Computed values

Measurements on SrTe (Fm-3m) find a bulk modulus of 40 GPa. Calculations on SrTe in P63/mmc with DFT (r2SCAN) yield a B_0 of 35 GPa.

Calculations on Sn3Mn4Ca4Sb in P4mm, no. 99 with DFT (r2SCAN) yield a B_0 of 49 GPa.

With r2SCAN+rVV10, we obtain for AgAlAsO4F in Pnna, no. 52 (temperature: 300) a Γ_4ph/Γ_total of heat-carrying phonons at 300 K (r2SCAN, BTE) of 16.4 % and a phonon MFP at 50% of cumulative κ_L at 300 K from the Boltzmann transport equation with r2SCAN of 1.4 nm.

With r2SCAN+rVV10, we obtain for ordered BiOI0.2Cl0.8 in P4/ncc, no. 130 a magnetic moment of 0.00 μB per atom.

Calculations on Sn5Cu2Pt4Hf4ScCaSb in P3m1, no. 156 (temperature: 300) with Boltzmann equation in the hybrid HSE06 yield an average frequency-normalised phonon broadening at 300 K at the HSE06 level of 0.6 % and a ratio of coherences' conductivity κ_C to total lattice thermal conductivity at 300 K (Boltzmann equation, HSE06) of 2.11 %.

Calculations on NbZrC2 in R-3m, no. 166 with DFT (r2SCAN) yield a B_0 of 271 GPa.

Experimentally, BP (F-43m) has a band gap of 2.0 eV (zinc blende). With G0W0 with the Wannier-Mott model (from r2SCAN), we obtain for zinc-blende BP in F-43m, no. 216 (remark: estimated for the indirect exciton, with the direct one at 4.49 eV, and with the binding by the Wannier-Mott model) a calculated G0W0+BSE optical gap of 2.12 eV.

With hybrid DFT (HSE06), we obtain for FeSbO4 in I41md, no. 109 a magnetic moment of 0.00 μB per atom.